Simulation summary

* the transition state of the gas-phase reaction HfCpCl3 + Si(NH2)4 → Hf(NHSi(NH2)3)CpCl2 + HCl, singlet path; second reactant: a molecular model of an amino group; surface modeled: silicon nitride: ωB97X-D3(BJ) (remark: another of the model's groups binds in the highest saddle, which may lie too low) length of the breaking Hf–Cl bond 3.66 Å, Mayer bond order for the Hf-Cl bond being cleaved 0.17, length of the breaking H–N bond 1.56 Å, Mayer bond order for the H-N bond being cleaved 0.17, length of the forming Hf–N bond 2.14 Å, Mayer bond order of the incipient Hf···N bond 0.79
* gas-phase reaction HfCpCl3 + SiH3OH → Hf(OSiH3)CpCl2 + HCl, second reactant: a molecular model of a lone silanol, in its smallest model; surface modeled: silica: ωB97X-D3(BJ) first reactant's reacting Hf–Cl bond length 2.35 Å, Mayer bond order of the reacting Hf-Cl bond in the first reactant 1.10, Hf partial charge in the first reactant (Hirshfeld scheme) 0.56 e, d(H–O) of the reacting bond in the second reactant 0.96 Å, Mayer bond order of the reacting H-O bond in the second reactant 0.94
* gaseous HfCl3I: PBE0-D3(BJ) Hf-Cl internuclear separation (center-ligand) 2.300 Å, Hf-I internuclear separation (center-ligand) 2.671 Å, IAO atomic charge at the Hf centre 1.12 e, Q_Bader of the central Hf 2.33 e
* gaseous HfCl2(NH2)2⁺, doublet, cation of: diamidodichlorohafnium: ωB97X-D3(BJ) center-to-ligand Hf-Cl separation 2.298 Å, center-to-ligand Hf-N separation 2.077 Å, θ(Cl–Hf–Cl) 124 °, θ(Cl–Hf–N) 111 °, θ(N–Hf–N) 81 °
* pre-reaction complex of the gas-phase ligand exchange HfCl4 + SiH3N(CH3)2 → Hf(N(CH3)2)Cl3 + SiH3Cl, in the singlet electronic state: ωB97X-D3(BJ) d(Hf–Cl) for the bond broken by the reaction 2.36 Å, Hf–Cl Mayer BO (bond cleaved in the reaction) 1.02, d(Si–N) for the bond broken by the reaction 1.80 Å, Si–N Mayer BO (bond cleaved in the reaction) 0.84, r(Hf–N) for the bond made in the reaction 2.42 Å, Mayer bond order of the new Hf–N bond made by the reaction 0.37
* activated complex in the gas-phase conversion of HfCl4 and Si(OOH)(OSiH3)3 into Hf(OOSi(OSiH3)3)Cl3 and HCl, singlet path; second reactant: a molecular model of a hydroperoxide; surface modeled: silica: ωB97X-D3(BJ) (remark: another of the model's groups binds in the highest saddle, which may lie too low) length of the breaking Hf–Cl bond 2.74 Å, Mayer bond order for the Hf-Cl bond being cleaved 0.41, length of the breaking H–O bond 1.43 Å, Mayer bond order for the H-O bond being cleaved 0.23, length of the forming Hf–O bond 2.16 Å, Mayer bond order of the incipient Hf···O bond 0.53
* reactant complex of the gas-phase reaction HfCpCl3 + SiH(NH2)3 → HfHCpCl2 + SiCl(NH2)3, singlet; second reactant: a molecular model of a hydride on nitride; surface modeled: silicon nitride: ωB97X-D3(BJ) d(Hf–Cl) for the bond broken by the reaction 2.48 Å, Hf–Cl Mayer BO (bond cleaved in the reaction) 0.86, d(Si–H) for the bond broken by the reaction 1.52 Å, Si–H Mayer BO (bond cleaved in the reaction) 0.73, r(Hf–H) for the bond made in the reaction 2.23 Å, Mayer bond order of the new Hf–H bond made by the reaction 0.23